First-principles data

Al1 Co6 Ga3 Sr2 (P-6m2)
functional: PBEsol
formation energy referenced to the P6/mmm phases of SrCo$_{3}$Ga$_{2}$ and SrCo$_{3}$Al$_{2}$: 0.371 meV atom⁻¹
Poisson's ratio from the Hill-averaged bulk and shear moduli: 0.275
aggregate compressional wave velocity V$_{P}$: 5.312 km s⁻¹
polycrystalline transverse sound velocity: 2.958 km s⁻¹
θ$_{D}$ from the mean sound velocity: 396.3 K